Computed values

Compound	Space group	Theory	Remark	Largest atomic magnetic moment [μB]	Magnetization [T]	Fermi-level spin polarization magnitude [%]	Energy gain of the FM state over the most stable alternative spin configuration [meV per magnetic atom]
Mg3Co4Ge3	Cm	r2SCAN	the magnetic order is undecided	1.71	0.05	8	-6